{"compound": "RuCoAl4", "space_group": "R-3m, rhombohedral", "method": "DFT (r2SCAN)", "DOS within ~0.4 eV of E_F [states/eV per atom]": 0.487}
{"compound": "NbWS3Se", "space_group": "P3m1", "system": "neutral W-on-Se antisite, 24-atom cell", "method": "GFN1-xTB (tight binding)", "remark": "doubtful: the average over energy may be far from the value at the Fermi level itself, and can even change the other way", "DOS within ~0.4 eV of E_F [states/eV per atom]": 0.554}
{"compound": "RuSbAs", "space_group": "Pmn21, orthorhombic", "system": "Mn dopant on a Ru site, 25% Mn-doped, at a (010) biaxial strain of -1% (ordered structure's axes)", "method": "PW91", "remark": "doubtful: the moment doesn't fit the electron count, so bands are partly filled on this k-mesh", "calculated highest occupied to lowest unoccupied eigenvalue gap [eV]": 0.000}
{"compound": "1T-SnSe2", "space_group": "P-3m1, trigonal", "system": "ultrathin sheet, layer count 3", "method": "PBE0@PBE", "E_vac − E_VBM [eV]": 6.73}
{"compound": "willemite-II Si3N4", "space_group": "I-43d", "system": "neutral O interstitial, 56-atom cell, N-rich", "method": "DFT (r2SCAN)", "remark": "doubtful: it includes the strain energy of another functional's geometry", "E_f [eV]": 2.04}
{"compound": "ordered Ge1.5Si1.5N4", "space_group": "Pm, monoclinic", "system": "Sb dopant on a Ge site (site 3 of 3), substituted fraction x = 1/6", "method": "DFT (PBE)", "substitution energy E_sub [eV]": 4.41}
{"compound": "Ga6TeSe5", "system": "sheet", "method": "AM05", "remark": "doubtful", "E_vac − E_VBM [eV]": 5.47}
{"compound": "ordered CsCd0.5Hg0.5Br3", "space_group": "Fm-3m, cubic", "method": "PET-OMat-S (machine-learned potential)", "remark": "doubtful: the cell and its end members may not have kept one structure", "energy of mixing ΔE_mix (reference states: CsCdBr3 and CsHgBr3, both in space group Pm-3m) [meV per atom]": 5.054}
{"compound": "AcH2", "space_group": "Fm-3m", "system": "(111) surface, 10.1 Å film", "method": "r2SCAN+rVV10", "remark": "doubtful: it includes the strain energy of another functional's geometry", "surface energy σ [J m⁻²]": 0.74}
{"compound": "ordered GeS0.5Te0.5", "space_group": "Cm, monoclinic", "system": "neutral Te vacancy defect (site 2 of 2), 32-atom simulation cell, with respect to the elemental phases", "method": "TPSS", "remark": "doubtful: it includes the strain energy of another functional's geometry", "E_f [eV]": 1.34}
{"compound": "Ru", "space_group": "Cmcm, orthorhombic", "method": "DFT (PBE)", "length of lattice vector a [Å]": 2.721, "b-axis length [Å]": 4.713, "c [Å]": 4.291, "crystal density [g/cm3]": 12.20, "average nearest-neighbor distance [Å]": 2.658, "mean bond length at the Ru site for 12-fold coordination [Å]": 2.690, "expt.": "Ru (phase not stated): density 12.45 g/cm³ (one of several solid forms)"}
{"compound": "Mg2SnSiN4", "space_group": "I-4", "system": "(100) surface, 7.1 Å film", "method": "DFT (PBEsol)", "workfunction [eV]": 5.42}
{"compound": "FeB-type TiSi(100) slab", "space_group": "Pnma, orthorhombic", "system": "t_film = 12.9 Å", "method": "PET-OMAD-S (machine-learned potential)", "surface energy σ [J m⁻²]": 2.49}
{"compound": "MgCd2Se2S", "space_group": "P21, monoclinic", "method": "DFT (r2SCAN)", "volume per atom [A^3/atom]": 26.7}
{"compound": "fluorite-type CoSi2", "space_group": "Fm-3m", "system": "(110) surface, 9.4 Å film", "method": "revPBE", "DOS within ~0.2 eV of E_F [states/eV per atom]": 0.556}
{"compound": "TiNbRu2(110) slab", "space_group": "P4/mmm, tetragonal", "system": "t_film = 6.6 Å", "method": "MACE-MPA-0 (machine-learned potential)", "surface energy σ [J m⁻²]": 2.23}
{"compound": "LaAgPb5", "space_group": "P4/mmm", "system": "Ca substituting for La, 1 in 4", "method": "DFT (PBEsol)", "substitution energy E_sub [eV]": 0.25}
{"compound": "GdN", "system": "(001) film, about 12 Å thick, with Y for the outermost Gd", "method": "DFT-LDA", "workfunction [eV]": 3.31}
{"compound": "4H-SnS2", "system": "ultrathin sheet, layer count 5", "method": "PBE+D3", "remark": "doubtful", "E_vac − E_VBM [eV]": 6.68, "expt.": "SnS2 (P-3m1): ionisation energy 6.44 eV (single crystal, 300 K, slight surface contamination, possible band bending, XPS)"}
{"compound": "YScInN3(11-20) slab", "space_group": "P3m1, trigonal", "system": "t_film = 10.1 Å", "method": "DFT (r2SCAN)", "electron affinity [eV]": 2.46}
{"compound": "BiSbTe3", "space_group": "R3m, rhombohedral", "system": "ultrathin sheet, layer count 3", "method": "PBEsol+D3", "remark": "doubtful", "E_vac − E_VBM [eV]": 4.85}
{"compound": "rock-salt LuBi(001) slab", "system": "t_film = 9.2 Å", "method": "DFT (r2SCAN)", "DOS within ~0.2 eV of E_F [states/eV per atom]": 0.107}
{"compound": "TiNbCN", "space_group": "I-4m2, tetragonal", "method": "DFT-LDA", "DOS within ~0.4 eV of E_F [states/eV per atom]": 0.344, "energy of mixing ΔE_mix (reference states: TiNbN2 and TiNbC2, both in space group P4/mmm) [meV per atom]": -28.24}
{"compound": "PtSe2", "system": "neutral Se vacancy in a sheet, 36-atom cell, Se-rich", "method": "PET-OMAD-S (machine-learned potential)", "E_f [eV]": 1.96}